| Compound | Symmetry | System | Method | Phonon-limited TCR at 300 K (r2SCAN, including any SOC correction) [% per K] |
|---|---|---|---|---|
| Sc₃Hf₂Sb₃ | P6₃/mcm | - | Ziman's formula (on r2SCAN's electron-phonon coupling, with PBEsol's spin-orbit correction) | 0.360 |
| Ta2W | I4/mmm | - | Ziman's formula (on r2SCAN's electron-phonon coupling, with PBEsol's spin-orbit correction) | 0.356 |
| SrLa₂Te₃ | P-3m1 | - | Ziman's formula (on r2SCAN's electron-phonon coupling, with PBEsol's spin-orbit correction) | 0.342 |
| Zr10Al3Sb3 | P-62m | - | Ziman's formula (on r2SCAN's electron-phonon coupling, with PBEsol's spin-orbit correction) | 0.359 |
| Sc₂WC₂ | C2/c | - | Ziman's formula (on r2SCAN's electron-phonon coupling, with PBEsol's spin-orbit correction) | 0.466 |
| BaIrIn₂ | Cmcm | - | Ziman's formula (on r2SCAN's electron-phonon coupling, with PBEsol's spin-orbit correction) | 0.343 |
| AcCdIn | C2/m | - | Ziman's formula (on r2SCAN's electron-phonon coupling, with PBEsol's spin-orbit correction) | 0.340 |
| Hf₃InC₂ MAX phase | - | - | Ziman's formula (on r2SCAN's electron-phonon coupling, with PBEsol's spin-orbit correction) | 0.397 |
| Sc₃Sb₂Te | I4/mmm | - | Ziman's formula (on r2SCAN's electron-phonon coupling, with PBEsol's spin-orbit correction) | 0.364 |
| Ti₂Ta₃Mo₄ | P-3m1 | - | Ziman's formula (on r2SCAN's electron-phonon coupling, with PBEsol's spin-orbit correction) | 0.368 |
| Hf2ZrGaN | Cmcm | - | Ziman's formula (on r2SCAN's electron-phonon coupling, with PBEsol's spin-orbit correction) | 0.377 |
| HfNb₂C₂ | R-3m | spin-orbit: if heavy | Ziman's formula (on r2SCAN's electron-phonon coupling, with PBEsol's spin-orbit correction) | 0.455 |